Simulation summary

r2SCAN+rVV10 with HSE06 band edges predicts that P63/mmc Ti2AlN(0001) on P42/mnm ZnSb2O6(101) (remark: this method failed a lab check: a barrier's change between two metals on one substrate) has an electron barrier of -0.305 eV and a hole barrier of 3.12 eV. r2SCAN+rVV10 with HSE06 band edges predicts that a film of BaF<sub>2</sub>(111) on Ag<sub>2</sub>ZnSiS<sub>4</sub>(010) has a valence offset (film less substrate) of -3.37 eV and a conduction offset (film less substrate) of 2.48 eV. r2SCAN+rVV10 predicts that Fm-3m CaS(100) on P42/nmc HfO2(001) has a work of separation of 0.568 J/m², a shortest distance across of 2.55 Å and an interface dipole of -0.452 eV. HSE06 with r2SCAN's spin-orbit shift predicts that the WSeS/phosphorene vdW heterojunction has a calculated lower sheet's gap of 1.55 eV and a calculated upper sheet's gap of 1.90 eV. r2SCAN+rVV10 with HSE06 band edges predicts that AlN(10-10) covered by Ta<sub>2</sub>AlC(0001), lattice match 4 (remark: this method failed a lab check: a barrier's change between two metals on one substrate) has an electron barrier of 2.45 eV and a hole barrier of 3.20 eV. r2SCAN predicts that Zr3Al [Pm-3m] has an energy of formation of -0.31 eV/atom. r2SCAN+rVV10 gives the Pt(111)/La<sub>2</sub>O<sub>2</sub>S(0001) interface, lattice match 3 (remark: this method failed a lab check: work of separation) a work of separation of 1.40 J/m². r2SCAN+rVV10 with HSE06 band edges predicts that Fm-3m Th(100) on Fm-3m MgO(100) (remark: this method failed a lab check: a barrier's change between two metals on one substrate) has an electron barrier of 2.12 eV and a hole barrier of 4.57 eV. r2SCAN+rVV10 gives the AgInS<sub>2</sub>(101)/CuInSe<sub>2</sub>(101) interface a work of separation of 1.23 J/m², a shortest distance across of 2.28 Å and an interface dipole of 0.237 eV. r2SCAN+rVV10 gives the RuO<sub>2</sub>(110)/AlN(10-10) interface (remark: this method failed a lab check: work of separation) a work of separation of 2.29 J/m². r2SCAN+rVV10 gives the Tm<sub>2</sub>O<sub>2</sub>S(0001)/Ag<sub>3</sub>PS<sub>4</sub>(010) interface a work of separation of 0.658 J/m², a shortest distance across of 2.32 Å and an interface dipole of -0.734 eV. r2SCAN+rVV10 with HSE06 band edges predicts that AlGaN<sub>2</sub>(010) [wurtzite (10-10)] covered by NbAu<sub>2</sub>(10-11) (remark: this method failed a lab check: a barrier's change between two metals on one substrate) has an electron barrier of 1.98 eV and a hole barrier of 2.41 eV. r2SCAN+rVV10 with HSE06 band edges gives a film of SrCN<sub>2</sub>(01-12) on FeP<sub>2</sub>(010) a valence offset (film less substrate) of -0.806 eV and a conduction offset (film less substrate) of 1.99 eV. r2SCAN gives tetragonal Zn<sub>2</sub>CuPS [P4<sub>2</sub>/nmc, No. 137] a net moment of 0.00 μB/atom. r2SCAN gives rhombohedral ZnHf<sub>5</sub>B<sub>8</sub> [R-3m, No. 166] an energy above competing phases of 23 meV/atom and a states at Fermi level of 0.15 per eV per atom. HSE06 with spin–orbit coupling predicts that In0.75Ga0.25As/AlAs0.25Sb0.75 on AlAs0.25Sb0.75(001) has an electron barrier from the first layer into the second of 1.21 eV, a hole barrier from the first layer into the second of -0.0562 eV, a calculated first layer's gap of 0.319 eV and a calculated second layer's gap of 1.47 eV. r2SCAN+rVV10 predicts that the MgO(100)/ZnRh<sub>2</sub>O<sub>4</sub>(110) interface, lattice match 2 has a work of separation of 1.27 J/m², a shortest distance across of 2.07 Å and an interface dipole of -0.615 eV. r2SCAN+rVV10 gives a CuPd(110)/polar orthorhombic hafnia-type HfO<sub>2</sub>(210) stack a spacing of 1.77 Å. r2SCAN+rVV10 predicts that the hexagonal BN(0001)/BaF<sub>2</sub>(111) interface has a work of separation of 0.321 J/m², a shortest distance across of 2.73 Å and an interface dipole of 0.0732 eV. r2SCAN+rVV10 predicts that the MgCl<sub>2</sub>(0001)/MoO<sub>3</sub>(100) interface has a work of separation of 0.134 J/m², a shortest distance across of 3.09 Å and an interface dipole of 0.0197 eV. r2SCAN+rVV10 with HSE06 band edges predicts that a film of SnF<sub>4</sub>(001) on AgGaS<sub>2</sub>(101) has a valence offset (film less substrate) of -4.87 eV and a conduction offset (film less substrate) of -1.60 eV. r2SCAN+rVV10 gives Fm-3m Co(111) on P63/mmc BaAgSb(0001) a shortest distance across of 3.16 Å and an interface dipole of 3.75 eV. r2SCAN+rVV10 with HSE06 band edges predicts that Fm-3m KBr(100) on I23 Bi12GeO20(100) has a valence offset (film less substrate) of 0.120 eV and a conduction offset (film less substrate) of 2.27 eV. r2SCAN+rVV10 gives the NdCd(111)/ZnF<sub>2</sub>(101) interface, lattice match 2 (remark: this method failed a lab check: work of separation) a work of separation of 3.09 J/m².